BiSb (R3m), (11-20) surface, 11.2 Å film / PBEsol+D3(BJ) / work function: 4.25 eV
TiTaCN (R3m), (11$\bar{2}$0) surface plane, 4.6 Å thick / r²SCAN / work function: 3.82 eV
Ta2MoReS8 (Cm), sheet, 1 layer / PBE+D3(BJ) / work function: 5.43 eV
Fe$_2$O$_3$ (R$\bar{3}$c), (0001) surface plane, 8.9 Å thick / GGA-PBE / work function: 3.96 eV [experiment: work function 5.4 eV (α, single crystal, (0001) face, polished and annealed)]
NiGe, thin (100)-oriented layer, film thickness ~8 Å / DFT-LDA / work function: 4.89 eV
Co4Pd3 (C2/m), (100) surface, 15.6 Å film / r²SCAN / work function: 4.55 eV
rock-salt TiN (Fm-3m), (001) surface, 8.4 Å film / r²SCAN / work function: 2.66 eV [experiment: TiN (Fm-3m): work function 4.5 eV]
PtPdNi$_2$ (Pmmm), (110) surface plane, 6.5 Å thick / r²SCAN / work function: 4.83 eV
MnP, thin (100)-oriented layer, film thickness ~8 Å / DFT-LDA / work function: 4.94 eV
NiSi$_2$ (I4/mcm), (100) surface plane, 5.5 Å thick / GGA-PBEsol / work function: 4.82 eV [experiment: NiSi2 (Fm-3m): work function 5.03 eV]
WSiGe (Pmmn), (010) surface plane, 12.1 Å thick / r²SCAN / work function: 4.60 eV
B2 AlRu (Pm-3m), (110) surface, 10.6 Å film / RPBE / work function: 4.68 eV